| crystal | space group | case | functional | remark | result |
|---|---|---|---|---|---|
| orthorhombic CoPtNiSi3 | Pmm2 | - | PET-OMat-S (machine-learned potential) | doubtful: it relaxed to a cell whose proportions differ from the given one's by over 8% | lowest ω_opt(Γ) (< 0 if imaginary) 94.48 cm⁻¹ |
| cubic SrCaOsH6 | F-43m | - | PBEsol | - | lowest ω_opt(Γ) (< 0 if imaginary) 143.9 cm⁻¹; average high-frequency dielectric constant 4.590; orientationally averaged refractive index in the long-wavelength limit 2.143; optical birefringence (extraordinary minus ordinary) 0.000 |
| monoclinic PtCoSn | C2/m | - | PBEsol | - | lowest ω_opt(Γ) (< 0 if imaginary) 75.51 cm⁻¹ |
| triclinic C16H10O4S10 | P-1 | at 2 GPa | r²SCAN+D3(BJ) | - | lowest ω_opt(Γ) (< 0 if imaginary) 38.43 cm⁻¹ |
| C2H12Ga2N2 | P21/c | at 2 GPa | PET-OMat-S+D3(BJ) (machine-learned potential) | - | lowest ω_opt(Γ) (< 0 if imaginary) 40.13 cm⁻¹ |
| orthorhombic MgHg5S6 | C222 | - | PBEsol | - | lowest ω_opt(Γ) (< 0 if imaginary) 23.52 cm⁻¹ |
| tetragonal Cr5Ir | P4/mmm | - | PET-OMat-S (machine-learned potential) | - | lowest ω_opt(Γ) (< 0 if imaginary) 98.53 cm⁻¹ |
| orthorhombic CoPtAgCu | Pmm2 | - | SevenNet-0 (machine-learned potential) | - | lowest ω_opt(Γ) (< 0 if imaginary) 56.29 cm⁻¹ |
| hexagonal BaNi2Si | P6_3/mmc | - | MACE-MPA-0 (machine-learned potential) | - | lowest ω_opt(Γ) (< 0 if imaginary) 37.25 cm⁻¹ |
| tetragonal AuIn5S4Se4 | P-42m | - | PBEsol | - | lowest ω_opt(Γ) (< 0 if imaginary) -30.62 cm⁻¹ |
| Ru21B6Sn2 | Fm-3m | - | MACE-MPA-0 (machine-learned potential) | - | lowest ω_opt(Γ) (< 0 if imaginary) 65.71 cm⁻¹ |
| Ag2ZnGeS2Se2 | Fmm2 | - | PBEsol | - | lowest ω_opt(Γ) (< 0 if imaginary) 36.81 cm⁻¹ |
| orthorhombic SrCu3O4 | Cmmm | - | PBEsol | - | lowest ω_opt(Γ) (< 0 if imaginary) 121.9 cm⁻¹ |
| LiSe8 | Cm | - | MACE-MPA-0 (machine-learned potential) | doubtful: it relaxed to a cell whose proportions differ from the given one's by over 8% | lowest ω_opt(Γ) (< 0 if imaginary) -86.10 cm⁻¹ |
| rhombohedral WTi4C5 | R3m | - | PET-OMAD-S (machine-learned potential) | - | lowest ω_opt(Γ) (< 0 if imaginary) 68.12 cm⁻¹ |
| monoclinic Rb2Pb3Te5 | C2/m | - | PET-MAD-S 1.6 (machine-learned potential) | - | lowest ω_opt(Γ) (< 0 if imaginary) 24.38 cm⁻¹ |
| orthorhombic C2H3P | Cmc2_1 | at 4.5 GPa | rVV10 | - | lowest ω_opt(Γ) (< 0 if imaginary) 112.9 cm⁻¹ |
| tetragonal Pt2RhAl3 | P4/mmm | - | BEEF-vdW | - | lowest ω_opt(Γ) (< 0 if imaginary) 48.13 cm⁻¹ |
| Au4AgCuAl2 | R-3m | - | MACE-MPA-0 (machine-learned potential) | - | lowest ω_opt(Γ) (< 0 if imaginary) 31.30 cm⁻¹ |
| tetragonal SrMgAl3 | I-4m2 | - | PBEsol | - | lowest ω_opt(Γ) (< 0 if imaginary) 115.7 cm⁻¹ |
| hexagonal Zr6MnSn2 | P-62m | - | PBEsol | - | lowest ω_opt(Γ) (< 0 if imaginary) 71.58 cm⁻¹ |
| trigonal Hg3ZnS2Te2 | P3m1 | - | Stillinger-Weber (force field) | - | lowest ω_opt(Γ) (< 0 if imaginary) 31.50 cm⁻¹ |
| hexagonal MgZr8 | P6/mmm | - | MACE-MPA-0 (machine-learned potential) | - | lowest ω_opt(Γ) (< 0 if imaginary) 58.27 cm⁻¹ |
| monoclinic Hf2Ti4AuSb | Pm | - | PET-OMat-S (machine-learned potential) | - | lowest ω_opt(Γ) (< 0 if imaginary) 85.23 cm⁻¹ |